Simulation summary

When Nb3MoB8 (P6/mmm) is calculated with r²SCAN, the shear modulus is 188 GPa and the Young modulus is 467 GPa.
When NaInO2 (sodium indate) (R-3m) is calculated with r²SCAN, the shear modulus is 64 GPa and the Young modulus is 159 GPa.
We ran r²SCAN on PdNiNd2O5 (P41) and found that its shear modulus is 64 GPa and its Young modulus is 168 GPa.
We ran r²SCAN+rVV10 on SiS2 (silicon disulfide) (P21/c) and found that its shear modulus is 11 GPa and its Young modulus is 28 GPa.